Simulation summary

Q: What does DFT-PBE give for rhombohedral MgSrCl₄ (R3̄m) (remark: without LO-TO splitting)?
A: The highest Γ-point phonon frequency is 271 cm^-1.